DFT results

rev-vdW-DF2 run on α-cristobalite SiO2(101) with 4.9 single silanols per nm², band of the O-H stretch of hydrogen-bonded OH bonded to Hf and Si (one mode per cell) at the reacting site before the step O-HfCl3* + iPrOH → O-HfCl2(OiPr)* + HCl (earlier: HfCl4 binds at O-H and loses Cl as HCl), 1.6 nm² cell (remark: not checked against measurements) finished: IR intensity per cell with the field normal to the surface = 1.0 km/mol